DFT results

With PBEsol, we obtain for the (110) surface of RuNiAl2 in P4/mmm (6.3 Å film) a specific surface energy of 2.2 J/m2.

Calculations on the (10-10) surface of 6H-ZnS in P63mc (7.5 Å film) with LDA yield a specific surface energy of 1.0 J/m2.

Experiment gives Ti (P63/mmc) a mean surface energy of 1.7 J/m². Calculations on a (11$\bar{2}$0) slab of hcp titanium (8.7 Å thick film) with LDA yield a specific surface energy of 2.4 J/m2.

With PET-MAD-S 1.6 (machine-learned potential), we obtain for a (010) slab of La$_{3}$SiI$_{5}$ in #2 (8.7 Å thick film) a specific surface energy of 0.1 J/m2.

Calculations on the (010) surface of orthorhombic MgSiN2 in Pna21 (16.2 Å film) with LDA (remark: doubtful: it includes the strain energy of another functional's geometry) yield a specific surface energy of 2.2 J/m2.

Calculations on the (110) surface of NbRuCoAl in P4mm (6.5 Å film) with PET-OMat-S (machine-learned potential) yield a specific surface energy of 2.0 J/m2.

With PBE, we obtain for a (100) slab of gallium bismuthide (GaBi) in #129 (4.7 Å thick film) a specific surface energy of 0.3 J/m2.

With MACE-MPA-0 (machine-learned potential), we obtain for the (100) surface of ε-Ag3Sn in Pmmn (7.1 Å film) a specific surface energy of 0.6 J/m2.